Q: What does r2SCAN with HSE06 band edges give for a rhenium dopant on an aluminum site in magnesium aluminum oxide spinel [Fd3̄m] (remark: a charge may not be stable; the carriers may be the host's own)?
A: The upper limit of the stable charge-state range is 4 e.

Task: estimate the DFT (r2SCAN) result for Pd segregant at the O-terminated Ir(111)/SiO₂(0001) coincidence interface (SiO₂ as α-quartz) (most stable site, solute coverage 1 atom per 0.83 nm², 13:4 coincidence cell, 13.9° rotation, SiO₂ strained -0.4% and -0.4%) (remark: an idealized interface, with no sites tried inside the SiO2; the partner has distorted).
Answer: shortest Pd-Ir distance from the solute 2.72 angstrom, shortest Pd-O distance from the solute 2.94 angstrom, shortest Pd-Si distance from the solute 3.38 angstrom, net Bader charge of the Pd solute 0.11 e and Voronoi polyhedral volume of the Pd solute atom 16.8 Å^3